compound	system	method	remark	result
Ir(CH2CHCH2)(CO)3(ads) on IrAl(110) with Al/Ir termination	-	rev-vdW-DF2	this method missed its lab check on binding energies; some starts fell apart, so it may be short-lived	adsorption free energy in the harmonic approximation at 200 °C and 10 Pa -2.02 eV; adsorption free energy in the harmonic approximation at 300 °C and 10 Pa -1.70 eV; adsorption free energy in the harmonic approximation at 400 °C and 10 Pa -1.37 eV
amorphous In-Ga-Zn-O (In:Ga:Zn = 1:3:6)	O atom (neighbours Zn at 1.94 Å (which has 3 O), Zn at 1.97 Å (4 O), Zn at 2.00 Å (4 O), Zn at 2.12 Å (5 O); 3.02 Å from the defect) at an O vacancy (charge +1; the missing O was bonded to 1 In, 1 Ga and 2 Zn; nearest metals Zn at 1.8 Å, Zn at 1.9 Å, Ga at 2.3 Å, In at 2.5 Å and Zn at 2.8 Å)	HSE06 on r2SCAN geometries	a learned potential made the glass; this form is never the stable one in HSE06	atomic s spin population ρ_s in the PAW sphere 0.006 electrons; on-site p spin magnetisation within the PAW radius 0.047 electrons